Calculated properties

Calculations on Sn$_7$Pd$_3$ (No. 229) with AM05 yield a density of states within about 0.4 eV of the Fermi level of 0.511 states/eV per atom.

With DFT-r2SCAN, we obtain for C4N5S3 (P-1) (-1% biaxial strain in the (100) plane) a density of states within about 0.4 eV of the Fermi level of 0.185 states/eV per atom.